Calculations on a vacuum-separated ZrO2 (101) slab containing 16 cation planes and constructed from the non-centrosymmetric orthorhombic structure (space group Pca2_1) (polar axis along c, clean surfaces, labeled by the as-cut polarization) with PBEsol on r2SCAN+rVV10 geometries (remark: not checked against measurements; the film left that phase as it relaxed, and what it became depends on the search) yield an excess energy per surface area (mean of both faces, relative to the crystal) of 1.780 J/m², an energy relative to the bulk monoclinic (P21/c) phase of 309.8 meV per cation and a vacuum level at the polarization's positive face minus that at its negative face of 0.00 eV. Calculations on a vacuum-separated HfO2 (001) slab containing 6 cation planes and constructed from the non-centrosymmetric orthorhombic structure (space group Pca2_1) (c as the polar axis, each termination takes up 1 H2O per cell of area 26 Å², terminations named for their as-cleaved polarity) with HSE06 on r2SCAN+rVV10 geometries (remark: not checked against measurements; the film left that phase as it relaxed, and what it became depends on the search) yield an excess energy per surface area (mean of both faces, relative to the crystal and free H2O at 0 K) of 0.675 J/m² and an energy relative to the bulk monoclinic (P21/c) phase and free H2O at 0 K of 256.5 meV per cation. Calculations on a vacuum-separated Hf0.5Zr0.5O2 (100) slab containing 2 cation planes and constructed from the non-centrosymmetric orthorhombic structure (space group Pca2_1) (c is the polar axis, cation planes alternate between Hf and Zr, equilibrium in-plane lattice, areas of the original cut, nothing adsorbed, face names follow the as-cut polarization) with HSE06 on r2SCAN+rVV10 geometries (remark: not checked against measurements; the film left that phase as it relaxed, and what it became depends on the search) yield an excess energy per surface area (mean of both faces, relative to the crystal) of 0.663 J/m², an energy relative to the bulk monoclinic (P21/c) phase of 594.6 meV per cation and a vacuum level at the polarization's positive face minus that at its negative face of 0.00 eV.